Formula; Space group; Case; Method; Remark; Result
bixbyite indium oxide; -; manganese-for-indium substitution, In site, CN = 6 (O), d_avg = 2.18 Å, M = 3 μB (q = +1), 4 μB (q = 0), metastable at q = 0; HSE; -; "generalized coordinate change ΔQ, charge states +1/0 2.57 amu^½ Å; largest shift in atomic position between the relaxed +1 and 0 charge states 0.30 Å"
cubic Y2O3; Ia-3; Sb on Y's site, on the Y site with 6 O neighbours at a mean 2.28 Å, net spin 1 μB at charge -1 and 0 μB at charge -2; HSE; one charge is never the lowest (negative U); "generalized coordinate change ΔQ, charge states -1/-2 3.35 amu^½ Å; largest shift in atomic position between the relaxed -1 and -2 charge states 0.25 Å"
m-ZrO2 (-111) slab in vacuum (P21/c, 6 cation layers); -; 2 H2O adsorbed per face, 2 Y for Zr and 1 O vacancy per 44 Å² cell, dopants in the outermost cation layer; r2SCAN+rVV10; not checked against measurements; "⟨ECoN⟩ of Y 6.0; average Y bond length 2.274 Å; average Bader charge of Y 2.24 e; smallest yttrium–yttrium spacing 3.61 Å; minimum distance between Y and the oxygen vacancy 3.80 Å; avg. bond-vector change (far from dopants) 0.01 Å"
2H-stacked WSe2 (P63/mmc) in which technetium substitutes for 4.17% of the tungsten atoms (impurity density 6.7×10²⁰ cm⁻³); -; 3D bulk layered phase, charge-neutral ordered dopants, undoped r2SCAN+rVV10 cell, mm2 dopant site, no spin-orbit; LAK on r2SCAN+rVV10 geometries; "not checked against measurements; another form is close in energy, and other methods may prefer it"; "doping-induced valence band edge shift (aligned at the host cores) -0.045 eV; retained spectral weight at the valence band maximum (VBM) 92 %; Tc character of the VBM 5.7 %; minority-spin VBM minus majority-spin VBM 0.057 eV; change in CBM energy due to doping, with the host atom cores as reference -0.020 eV; remaining spectral weight at the bottom of the conduction band 85 %"
the reaction SiHCH2CHCH2* → CH2CHCH2* + SiH* on Ni/Si-terminated NiSi(010) (axes b < a < c); -; -; harmonic transition-state theory on RPBE//rev-vdW-DF2; -; "decadic logarithm of the forward rate coefficient in s⁻¹ at 200 °C 3.4; decadic logarithm of the forward rate coefficient in s⁻¹ at 300 °C 5.1; decadic logarithm of the forward rate coefficient in s⁻¹ at 400 °C 6.3; log10 of the site-normalized backward rate constant in s⁻¹ at unit coverages, 300 °C 5.0"
Mg3CdTe4; #215; interstitial chlorine, ordered compound, μ_i set to the pure elements; rev-vdW-DF2 with HSE06 band edges; "a lower state may be missing; not checked against measurements"; "midgap formation energy -0.80 eV; thermodynamically stable charge state at E_F = E_VBM + E_g/2 -1 e"
α-quartz SiO2(0001) with a geminal silanol density of 9.7 nm⁻²; -; band of the bend of OH bonded to Si (3 modes per cell) at the reacting site before the step O-H* + SiMe3(NMe2) → O-SiMe3* + HNMe2, slab model with a cell area of 1.4 nm²; r2SCAN+rVV10; such values missed their lab check in r2SCAN+rVV10; "harmonic band position averaged over modes with intensities as weights 1039 1/cm; harmonic frequency with H replaced by D 785 1/cm"
cubic boron arsenide; -; interstitial iron, defect charge +1, spin moment 3 μ_B, concentration 1·10²⁰ cm⁻³, neglecting scattering by free electrons and holes; HSE06 (partly with r2SCAN force constants) + T-matrix and Boltzmann transport; "the same calculation in r2SCAN missed its lab check on dopants that give free carriers; leaves out scattering by the defect's spin or reorientation; rough, as its electronic state depends on the k-points"; "mode-averaged phonon-defect scattering rate at 1.5 THz with only the interatomic force constants (IFCs) perturbed 0.25 ns⁻¹; mode-averaged phonon-defect scattering rate at 2 THz with only the interatomic force constants (IFCs) perturbed 0.93 ns⁻¹; mode-averaged phonon-defect scattering rate at 3 THz with only the interatomic force constants (IFCs) perturbed 9.0 ns⁻¹; mode-averaged phonon-defect scattering rate at 4 THz with only the interatomic force constants (IFCs) perturbed 56 ns⁻¹; mode-averaged phonon-defect scattering rate at 6 THz with only the interatomic force constants (IFCs) perturbed 79 ns⁻¹; mode-averaged phonon-defect scattering rate at 8 THz with only the interatomic force constants (IFCs) perturbed 75 ns⁻¹"
monoclinic zirconia; -; pair made of a tantalum-for-zirconium substitution and a chlorine-for-oxygen substitution, charge -1, spin 1/2, on the O site with 3 Zr at a mean 2.09 Å, about C1 symmetry, nucleus: Ta with 6 O at 2.09 to 2.32 Å and 1 Cl at 2.39 Å, part of the defect and with the most spin; PBEsol on HSE06 geometries; "transition-metal guests' couplings missed their lab check; this charge is never the stable one; much of the isotropic part may be the PAW potential's error; the PAW potential made test molecules' isotropic parts too large; the orbital term is left out, and may be large; the isotropic part lacks core polarization"; Fermi contact term of the ¹⁸¹Ta hyperfine coupling -223 MHz
reaction Al(iPr-amd)(CH3)* → Al(CH3)* + iPr-amd* on Al/Cu-terminated θ-CuAl2(101); -; iPr-amd: N,N'-diisopropylacetamidinate; RPBE//rev-vdW-DF2; this method puts whole depositions too far uphill; energy of reaction with all species adsorbed separately 0.31 eV
bare Rh(111); -; "surface Rh atom (bonded to H and 9 Rh; level with the adsorbate-free surface's top heavy atom; one of 2 alike) beside the adsorbed product of the step NH2* → NH* + H* (earlier: NH2 is adsorbed alone), coverage 1.01 per nm²"; r2SCAN on r2SCAN+rVV10 geometries; the product may have lower forms; "atoms-in-molecules (AIM) charge on Rh in the ground state -0.02 e; QTAIM charge of Rh in the presence of the core hole, including the hole's charge -0.13 e"
hydrogen-passivated germanium (001) surface with 2×1 periodicity; -; "reaction SiHCl3(g) + H* → SiHCl2* + HCl(g) (exchange with a surface group; the molecule's Si atom gives one of its own H atoms to the leaving group, and takes the surface's) at a surface Sn atom next to Ge, 2.56 nm² simulation cell"; RPBE//r2SCAN+rVV10; not checked against measurements; "pre-reaction adsorption energy, negative when bound 0.24 eV; E_rxn (separated products vs. separated reactants) 0.70 eV; E(adsorbed products) − E(separated reactants), before desorption 0.86 eV; desorption energy of the gas-phase product -0.16 eV"